Compound, Functional, Mean atoms-in-molecules (AIM) basin volume for Eu [Å³], Mean atoms-in-molecules (AIM) basin volume for Ni [Å³], Mean atoms-in-molecules (AIM) basin volume for Mn [Å³], Mean atoms-in-molecules (AIM) basin volume for O [Å³]
Eu2NiMnO6 double perovskite, r2SCAN+U, 14.4, 8.1, 6.5, 11.3